{"formula": "tetragonal Ba₂CaWO₆ (101)/rhombohedral GeSb₂Te₄ (0001) heterojunction", "xc": "r2SCAN+rVV10 with HSE06 band edges", "remark": "this method missed its lab check", "valence-band offset (Ba₂CaWO₆ minus GeSb₂Te₄) [eV]": -0.35, "conduction-band offset (Ba₂CaWO₆ minus GeSb₂Te₄) [eV]": 3.77}
{"formula": "cubic BP (111)B/orthorhombic BaPdS₂ (110) heterojunction", "xc": "r2SCAN+rVV10 with HSE06 band edges", "valence-band offset (BP minus BaPdS₂) [eV]": 0.58, "conduction-band offset (BP minus BaPdS₂) [eV]": 1.32}
{"formula": "orthorhombic FeSe₂ (101)/orthorhombic BaZnOS (010) heterojunction", "xc": "r2SCAN+rVV10 with HSE06 band edges", "valence-band offset (FeSe₂ minus BaZnOS) [eV]": 1.08, "conduction-band offset (FeSe₂ minus BaZnOS) [eV]": -0.75}
{"formula": "orthorhombic PdSe₂ (001)/cubic Ge (100) heterojunction", "xc": "r2SCAN+rVV10 with HSE06 band edges", "valence-band offset (PdSe₂ minus Ge) [eV]": -0.53, "conduction-band offset (PdSe₂ minus Ge) [eV]": -0.60}
{"formula": "cubic PbSe (110)/zinc-blende ZnTe (110) heterojunction", "xc": "r2SCAN+rVV10 with HSE06 band edges", "remark": "this method missed its lab check", "valence-band offset (PbSe minus ZnTe) [eV]": 0.11, "conduction-band offset (PbSe minus ZnTe) [eV]": -1.77}
{"formula": "monazite-type LaVO₄ (001)/rhombohedral Bi₂Te₃ (0001) heterojunction", "xc": "r2SCAN+rVV10 with HSE06 band edges", "valence-band offset (LaVO₄ minus Bi₂Te₃) [eV]": -3.27, "conduction-band offset (LaVO₄ minus Bi₂Te₃) [eV]": 1.75}
{"formula": "tetragonal Bi₂OS₂ (001)/cubic CsH (100) heterojunction", "xc": "r2SCAN+rVV10 with HSE06 band edges", "valence-band offset (Bi₂OS₂ minus CsH) [eV]": -0.16, "conduction-band offset (Bi₂OS₂ minus CsH) [eV]": -2.72}
{"formula": "cubic SiGe (110)/tetragonal CuGaSe₂ (110) heterojunction", "xc": "r2SCAN+rVV10", "remark": "not checked against measurements", "valence-band offset (SiGe minus CuGaSe₂) [eV]": 0.33, "conduction-band offset (SiGe minus CuGaSe₂) [eV]": 0.44}
{"formula": "tetragonal Bi₂OS₂ (001)/cubic InSb (110) heterojunction", "xc": "r2SCAN+rVV10 with HSE06 band edges", "valence-band offset (Bi₂OS₂ minus InSb) [eV]": -0.76, "conduction-band offset (Bi₂OS₂ minus InSb) [eV]": -0.16}
{"formula": "tetragonal ZnGeAs₂ (100)/tetragonal ZnSnAs₂ (100) heterojunction, coincidence cell 3", "xc": "r2SCAN+rVV10 with dielectric-dependent hybrid r2SCAN band edges", "remark": "not checked against measurements", "valence-band offset (ZnGeAs₂ minus ZnSnAs₂) [eV]": -0.02, "conduction-band offset (ZnGeAs₂ minus ZnSnAs₂) [eV]": 0.33}
{"formula": "tetragonal CdSnP₂ (100)/chalcopyrite MgGeAs₂ (001) heterojunction, coincidence cell 3", "xc": "r2SCAN+rVV10 with dielectric-dependent hybrid r2SCAN band edges", "remark": "not checked against measurements", "valence-band offset (CdSnP₂ minus MgGeAs₂) [eV]": -0.06}